With DFT (PBEsol), we obtain for trigonal W₂Nb₂CN (P3m1, trigonal) (remark: without LO-TO splitting) a highest Γ-point phonon frequency of 659 cm⁻¹.